DFT results

| Compound | Symmetry | Case | Functional | Remark | Result |
|---|---|---|---|---|---|
| α-quartz SiO2 | P3221 | Mg on Si's site next to interstitial Li, in its lowest form at each charge | r²SCAN | the spin is unsure; the supercell may bias an open shell's anisotropy; not checked against measurements | dE_f/dε_∥ ((001) biaxial strain, tension positive, charge state +1, EF = E_VBM) -107 meV/%; minimum ∂E_form/∂ε over orientations, uniaxial tension along [100] with lateral relaxation, charge state +1, Fermi level at Ev -71 meV/%; strain coefficient of the formation energy (tension positive) for uniaxial loading along [100] with free lateral relaxation, most positive over orientations, charge +1, Fermi level at EV 6 meV/% |
| rhombohedral LaAlO3 | R-3c | Mg on Al's site next to N on O's site, in its lowest form at each charge | r²SCAN | rough, as the host's stress is far from linear; the supercell may bias an open shell's anisotropy; not checked against measurements | dE_f/dε_∥ ((001) biaxial strain, tension positive, charge state +3, EF = E_VBM) -240 meV/%; minimum ∂E_form/∂ε over orientations, uniaxial tension along [100] with lateral relaxation, charge state +3, Fermi level at Ev -176 meV/%; strain coefficient of the formation energy (tension positive) for uniaxial loading along [100] with free lateral relaxation, most positive over orientations, charge +3, Fermi level at EV 156 meV/% |
| beta-Ga2O3 | C2/m | Fe on Ga's site next to interstitial H, in its lowest form at each charge | HSE | the pair may not be bound; the supercell may bias an open shell's anisotropy; not checked against measurements | dE_f/dε_∥ ((001) biaxial strain, tension positive, charge state +2, EF = E_VBM) -21 meV/%; strain sensitivity of the charged-state formation energy at the VBM, q = +2, uniaxial tensile stress along [100], signed per unit tensile strain -36 meV/% |
| monoclinic hafnium(IV) oxide | P21/c | Si replacing Hf adjacent to Si replacing Hf, energetically preferred configuration in each charge state | DD-r2SCAN | the supercell may bias an open shell's anisotropy; not checked against measurements | dE_f/dε_∥ ((001) biaxial strain, tension positive, charge state +1, EF = E_VBM) 146 meV/%; strain sensitivity of the charged-state formation energy at the VBM, q = +1, uniaxial tensile stress along [100], signed per unit tensile strain 0 meV/% |
| B1 magnesium monoxide | - | Li replacing Mg adjacent to Sc replacing Mg, energetically preferred configuration in each charge state | DD-r2SCAN | the supercell may bias an open shell's anisotropy; not checked against measurements | min. slope of formation energy vs. (001) biaxial tensile strain across orientational variants of the defect, q = +1, EF = VBM -91 meV/%; largest (most positive) strain derivative of the formation energy among defect orientations, (001) biaxial tension, charge state +1, Fermi level at the valence band maximum -68 meV/%; minimum ∂E_form/∂ε over orientations, uniaxial tension along [110] with lateral relaxation, charge state +1, Fermi level at Ev -43 meV/%; strain coefficient of the formation energy (tension positive) for uniaxial loading along [110] with free lateral relaxation, most positive over orientations, charge +1, Fermi level at EV -27 meV/% |
| monoclinic zirconium(IV) oxide | - | Ga replacing Zr adjacent to Nb replacing Zr, energetically preferred configuration in each charge state | DD-r2SCAN | the pair may not be bound; the supercell may bias an open shell's anisotropy; not checked against measurements | dE_f/dε_∥ ((001) biaxial strain, tension positive, charge state -2, EF = E_VBM) 40 meV/%; strain sensitivity of the charged-state formation energy at the VBM, q = -2, uniaxial tensile stress along [100], signed per unit tensile strain -78 meV/% |
| gallium(III) antimonide-I | - | antisite Ga on the Sb sublattice, energetically preferred configuration in each charge state | HSE | the spin is unsure; not checked against measurements | strain derivative of the formation energy in charge state 0 under tensile biaxial strain in the (001) plane 2 meV/%; strain sensitivity of the defect formation energy under [110] uniaxial tensile stress, signed minimum over orientations (q = 0) -21 meV/%; strain derivative of the defect formation energy for uniaxial stress along [110] (tensile strain positive), charge state 0, maximum over defect orientations 23 meV/% |
| ordered Hf0.5Zr0.5O2 | Pc | W replacing Hf adjacent to Y replacing Zr, ordered alloy, lowest-energy configuration for each charge state | DD-r2SCAN | the supercell may bias an open shell's anisotropy; not checked against measurements | dE_f/dε_∥ ((001) biaxial strain, tension positive, charge state -1, EF = E_VBM) -66 meV/%; strain sensitivity of the charged-state formation energy at the VBM, q = -1, uniaxial tensile stress along [100], signed per unit tensile strain 14 meV/% |
| θ-aluminum(III) oxide | C2/m | Hf replacing Al adjacent to Hf replacing Al, energetically preferred configuration in each charge state | r²SCAN | the supercell may bias an open shell's anisotropy; not checked against measurements | dE_f/dε_∥ ((001) biaxial strain, tension positive, charge state +1, EF = E_VBM) -372 meV/%; strain sensitivity of the charged-state formation energy at the VBM, q = +1, uniaxial tensile stress along [100], signed per unit tensile strain -96 meV/% |
| calcium difluoride | Fm-3m | Na replacing Ca adjacent to the F vacancy, energetically preferred configuration in each charge state | r²SCAN | the supercell may bias an open shell's anisotropy; not checked against measurements | min. slope of formation energy vs. (001) biaxial tensile strain across orientational variants of the defect, q = +1, EF = VBM -55 meV/%; largest (most positive) strain derivative of the formation energy among defect orientations, (001) biaxial tension, charge state +1, Fermi level at the valence band maximum 20 meV/%; minimum ∂E_form/∂ε over orientations, uniaxial tension along [110] with lateral relaxation, charge state +1, Fermi level at Ev -19 meV/%; strain coefficient of the formation energy (tension positive) for uniaxial loading along [110] with free lateral relaxation, most positive over orientations, charge +1, Fermi level at EV 13 meV/% |
| rutile tin(IV) oxide | P42/mnm | Ir replacing Sn, energetically preferred configuration in each charge state | DD-r2SCAN | the supercell may bias an open shell's anisotropy; not checked against measurements | strain derivative of the formation energy in charge state 0 under tensile biaxial strain in the (001) plane 87 meV/%; strain derivative of the defect formation energy under uniaxial tension along [100], charge state 0 17 meV/% |
| disilicon dinitride oxide | Cmc21 | Al replacing Si adjacent to B replacing Si, energetically preferred configuration in each charge state | HSE | the supercell may bias an open shell's anisotropy; not checked against measurements | dE_f/dε_∥ ((001) biaxial strain, tension positive, charge state +1, EF = E_VBM) 119 meV/%; strain sensitivity of the charged-state formation energy at the VBM, q = +1, uniaxial tensile stress along [100], signed per unit tensile strain 47 meV/% |
| red copper oxide | Pn-3m | Cl replacing O adjacent to the Cu vacancy, energetically preferred configuration in each charge state | r²SCAN | the supercell may bias an open shell's anisotropy; not checked against measurements | min. slope of formation energy vs. (001) biaxial tensile strain across orientational variants of the defect, q = -1, EF = VBM 12 meV/%; largest (most positive) strain derivative of the formation energy among defect orientations, (001) biaxial tension, charge state -1, Fermi level at the valence band maximum 19 meV/%; minimum ∂E_form/∂ε over orientations, uniaxial tension along [110] with lateral relaxation, charge state -1, Fermi level at Ev -10 meV/%; strain coefficient of the formation energy (tension positive) for uniaxial loading along [110] with free lateral relaxation, most positive over orientations, charge -1, Fermi level at EV 15 meV/% |
| zircon-type hafnium(IV) silicate | - | N replacing O adjacent to Y replacing Hf, energetically preferred configuration in each charge state | r²SCAN | the supercell may bias an open shell's anisotropy; not checked against measurements | strain derivative of the formation energy in charge state 0 under tensile biaxial strain in the (001) plane -224 meV/%; strain sensitivity of the defect formation energy under [100] uniaxial tensile stress, signed minimum over orientations (q = 0) -135 meV/%; strain derivative of the defect formation energy for uniaxial stress along [100] (tensile strain positive), charge state 0, maximum over defect orientations -77 meV/% |
| sphalerite zinc monoselenide | - | zinc divacancy, energetically preferred configuration in each charge state | HSE | the pair may not be bound; not checked against measurements | min. slope of formation energy vs. (001) biaxial tensile strain across orientational variants of the defect, q = -4, EF = VBM 43 meV/%; largest (most positive) strain derivative of the formation energy among defect orientations, (001) biaxial tension, charge state -4, Fermi level at the valence band maximum 57 meV/%; minimum ∂E_form/∂ε over orientations, uniaxial tension along [110] with lateral relaxation, charge state -4, Fermi level at Ev 22 meV/%; strain coefficient of the formation energy (tension positive) for uniaxial loading along [110] with free lateral relaxation, most positive over orientations, charge -4, Fermi level at EV 33 meV/% |
| zirconium(IV) silicate | I41/amd | F replacing O adjacent to the Si vacancy, energetically preferred configuration in each charge state | DD-r2SCAN | the supercell may bias an open shell's anisotropy; not checked against measurements | strain derivative of the formation energy in charge state 0 under tensile biaxial strain in the (001) plane -66 meV/%; strain sensitivity of the defect formation energy under [100] uniaxial tensile stress, signed minimum over orientations (q = 0) -71 meV/%; strain derivative of the defect formation energy for uniaxial stress along [100] (tensile strain positive), charge state 0, maximum over defect orientations 8 meV/% |